Computed values

Crystal  Space group  Method  Tuned short-range Hartree–Fock exchange fraction [%]  Spread of the Wannier function used for tuning [Å²]
monoclinic potassium lead chloride (KPb₂Cl₅)  P2₁/c, No. 14  an optimally tuned hybrid (PBE-based)  38.8  1.83
Hf3N4  Cmcm  an optimally tuned hybrid (PBE-based)  16.3  1.89
orthorhombic CaTa₂O₄  Pmm2, No. 25  an optimally tuned hybrid (PBE-based)  12.6  5.34
orthorhombic HgF₂·H₂O  Pnma, No. 62  an optimally tuned hybrid (PBE-based)  39.1  0.60
Mg3SiTe  R-3m  an optimally tuned hybrid (PBE-based)  19.8  4.24
I-copper tungsten sulfide  -  an optimally tuned hybrid (PBE-based)  21.4  2.36
orthorhombic K₂ZnH₂Te  Pmmn, No. 59  an optimally tuned hybrid (PBE-based)  39.8  2.85
triclinic Zn₂₀Ge₂Si₁₈AsN₃₉  P1, No. 1  an optimally tuned hybrid (PBE-based)  33.2  2.49
GeSeS  C2/c  an optimally tuned hybrid (PBE-based)  33.5  2.18
rhombohedral NaBa₂SrCdAsS₃  R3m, No. 160  an optimally tuned hybrid (PBE-based)  26.3  4.05
tetragonal HgAl₂S₄  P4̄2c, No. 112  an optimally tuned hybrid (PBE-based)  33.1  1.93
orthorhombic HgBe₂Se₃  C222₁, No. 20  an optimally tuned hybrid (PBE-based)  33.2  2.57